According to PBEsol+DMFT, the (11-20) surface of Co3Ag2Cu2 in R3m (3.9 Å film) has a calculated Eg of 0.00 eV. According to TASK, a neutral missing Ge atom (4-fold site) in HfGe₄SiN₈ in R3m, #160 (28-atom cell) has a highest spin moment of any atom of 0.695 Bohr magnetons. According to r2SCAN+D3(BJ)-ATM+SOC, a LaTi₂Rh₂(100) slab in I4/mmm, #139 (6.4 Å film) has a calculated Eg of 0.00 eV. According to HSE06, a NiAl₅(11-20) slab in P-3m1, #164 (4.2 Å film) has a calculated Eg of 0.00 eV. According to r²SCAN, the (100) surface of HfNi8 in I4/mmm (7.6 Å film) (remark: doubtful: it includes the strain energy of another functional's geometry) has a surface energy σ of 2.54 J m-2. According to HSE06, Ta substituting for Hf (3-fold site) in Hf4BiAsP2 in P-6m2 (1 in 16) has a substitutional energy of 1.29 eV. At the HSE06 level, neutral N at an interstitial site in Zr₃Rh₂AuAl₃ in P-62m, #189 (27-atom cell) (remark: doubtful: the average over energy may be far from the value at the Fermi level itself, and can even change the other way) shows a mean density of states in a window of roughly ±0.4 eV centred on EF of 0.265 states/eV per atom. According to HLE17, tetra-auricupride (AuCu) (remark: doubtful) has a mean magnitude of the group velocity on the Fermi surface of 11.18 10⁵ m/s. According to r2SCAN+D3(BJ), SrYCuSe₃ in Cmcm, #63 has a relative permittivity εr (electronic contribution, averaged over directions) of 6.788 and a long-wavelength refractive index n∞ averaged over polarisation directions of 2.605. At the r²SCAN level, Ni₂Ag₂In₅Bi in P3m1, #156 shows a mean density of states in a window of roughly ±0.2 eV centred on EF of 0.459 states/eV per atom. At the PET-OMat-S (machine-learned potential) level, ScNiCu in Cmcm, #63 shows a formation energy per atom of -0.38 eV per atom. According to rVV10, Hf3TiS3Se5 in Pm (remark: without LO-TO splitting) has a top zone-centre optical mode of 299 1/cm. According to PET-OMat-S (machine-learned potential), AgPtAu₂Al₄ in P2₁, #4 has a shear modulus (VRH average) of 35.28 GPa, an E_Hill of 95.17 GPa, a maximum phonon frequency at Γ (simulation cell) of 332.0 1/cm, a Hill-averaged Poisson ratio of 0.349, a longitudinal wave speed cL in a polycrystal of 3.950 km s⁻¹ and a polycrystalline transverse sound velocity of 1.903 km s⁻¹. At the HSE06 level, neutral Li at an interstitial site in Y₃AlO₆ in R-3, #148 (40-atom cell, from the pure elements) (remark: doubtful: it includes the strain energy of another functional's geometry) shows a formation energy E_f of 2.42 eV. At the PET-OMat-S (machine-learned potential) level, a Ca₈RhAg₂(110) slab in C2/m, #12 (10.0 Å film) shows a surface energy σ of 0.37 J m-2. At the r²SCAN level, a substitutional Br impurity at the S site (site 3 of 4) in Cd₄Zn₃S₄Se₃ in R3m, #160 (1 in 12) shows a substitutional energy of 1.25 eV. According to r²SCAN, Sc₆MnGa₅ in Immm, #71 has a unit-cell edge length a of 4.683 Å, a length of lattice vector b of 6.588 Å, a c-axis length of 14.00 Å, a density ρ of 5.177 g/cm3, an average distance from each atom to its closest neighbor of 2.808 Å and a shortest nearest-neighbor distance of 2.781 Å. At the HSE06 level, a ZrAuCu(100) slab in I4mm, #107 (6.8 Å film) shows a work function φ of 3.68 eV. According to PBEsol, a neutral Sb vacancy in Ti5TaSb2 in P-4m2 (32-atom cell) has a mean density of states in a window of roughly ±0.4 eV centred on EF of 1.218 states/eV per atom. According to r2SCAN+D3(BJ)-ATM, MgBiO₃ in R-3, #148 has a directional harmonic mean hole mass ⟨1/mh*⟩⁻¹ of 1.708 m_e. According to LDA, a neutral Na vacancy in CsNaPb2Br6 in R3 (40-atom cell, from the pure elements) (remark: doubtful: it includes the strain energy of another functional's geometry) has a formation energy E_f of 3.50 eV. At the HSE06 level, neutral Hf on the Pt site in Hf₆PtSn in Pm-3, #200 (32-atom cell, from the pure elements) (remark: doubtful: it includes the strain energy of another functional's geometry) shows a formation energy E_f of 4.03 eV. At the r2SCAN+D3(BJ) level, a neutral missing In atom (site 5 of 7) in ordered In₀.₈₇₅Ga₀.₁₂₅Se₀.₇₅S₀.₂₅ in P1, #1 (32-atom cell, from the pure elements) (remark: doubtful) shows a formation energy E_f of 2.55 eV. According to PET-MAD-S 1.6 (machine-learned potential), Nb₂Rh₅Pt₅ in C2/m, #12 has a formation energy per atom of -0.49 eV per atom. According to PET-MAD-S 1.6 (machine-learned potential), a substitutional Sn impurity at the Ti site in Ti₃Ag₃S₈ in R-3m, #166 (1 in 6) has a substitutional energy of 3.07 eV. At the SG4 level, Ba2Y2Te3SeH2 in Fmmm shows a directional harmonic mean hole mass ⟨1/mh*⟩⁻¹ of 0.274 m_e and a ΔE_mix vs. P4/mmm BaYSe₂H and P4/mmm BaYTe₂H of 9.684 meV/atom. According to HSEsol, the (11-20) surface of Au3Zn in P-6m2 (7.3 Å film) has a calculated Eg of 0.00 eV. At the PBEsol level, Rh2Al3 in P-3m1 shows an atomic volume of 15.2 A^3/atom. At the optB88-vdW level, a KHO(010) slab in P2₁/c, #14 (7.9 Å film) shows an E_vac − E_VBM of 3.84 eV. According to HISS, P substituting for O (2-fold site) in wolframite-type InVO4 in P2/c (12.5% P) (remark: doubtful) has a calculated largest energy gap near the Fermi level of 2.012 eV. As measured, ZrO2 (phase not stated) has a mean surface energy of 0.6 J/m². At the HSE06 level, the (010) surface of ZrO2 in C2/m (7.4 Å film) shows a surface energy σ of 1.44 J m-2. According to r2SCAN+D3(BJ)-ATM, a Sc₄AsS₃(100) slab in I4/mmm, #139 (7.8 Å film) has a surface energy σ of 0.79 J m-2.